DFT results

When HfGeI6 in R3 is calculated with r²SCAN, the shear modulus G is 6 GPa and the Young's modulus E is 14 GPa.
We ran r2SCAN+rVV10 on ordered Mg0.25Hg0.25Cd0.5S in I-42m and found that its shear modulus G is 16 GPa and its Young's modulus E is 45 GPa.
When TlCd4O5 in I4/m is calculated with PBEsol, the shear modulus G is 46 GPa and the Young's modulus E is 124 GPa.
When PbU2O2 in I4/mmm is calculated with r²SCAN, the shear modulus G is 42 GPa and the Young's modulus E is 107 GPa.
When intermetallic NaAlSn5 in Cmc2_1 is calculated with r2SCAN+rVV10, the shear modulus G is 18 GPa and the Young's modulus E is 48 GPa.
We ran r²SCAN on ordered In0.8Ga0.2N in Cmc2_1 and found that its shear modulus G is 65 GPa and its Young's modulus E is 170 GPa.
We ran r2SCAN+D4 on YCI in C2/m and found that its shear modulus G is 14 GPa.
We ran r²SCAN on calcium magnesium silicide (CaMgSi4) in Immm and found that its shear modulus G is 34 GPa and its Young's modulus E is 85 GPa.
When ruthenium niobium oxide (Ru4Nb10O7) in P4/mmm is calculated with r²SCAN, the shear modulus G is 123 GPa and the Young's modulus E is 316 GPa.
We ran r²SCAN on intermetallic Zn3Al in R-3m and found that its shear modulus G is 15 GPa and its Young's modulus E is 44 GPa.
We ran r²SCAN on lanthanum copper oxide (La3CuO) in Pnma and found that its shear modulus G is 26 GPa and its Young's modulus E is 68 GPa.
We ran r²SCAN on intermetallic NiCuGaAl in F-43m and found that its shear modulus G is 53 GPa and its Young's modulus E is 142 GPa.
When intermetallic La6AuIn2 in P-62m is calculated with PBEsol, the shear modulus G is 17 GPa and the Young's modulus E is 45 GPa.
We ran PBEsol on scandium nickel carbide (ScNiC2) in Amm2 and found that its shear modulus G is 105 GPa and its Young's modulus E is 265 GPa.
We ran r²SCAN on CaO2 (calcium peroxide) in Cmce and found that its shear modulus G is 47 GPa and its Young's modulus E is 122 GPa.
We ran r²SCAN on SnBe2P2Se in I-4m2 and found that its shear modulus G is 54 GPa and its Young's modulus E is 131 GPa.